Simulation summary

DFT (r2SCAN) gives the (112) surface of monoclinic Zr3Rh7Si4 [C2/m] (terminated by RhSi2 over Rh) a directionally averaged tensile surface stress of 1.5 N/m.
DFT (r2SCAN) predicts that the (010) surface of monoclinic lanthanum orthoniobate (terminated by 2 O over La) has a directionally averaged tensile surface stress of 1.4 N/m.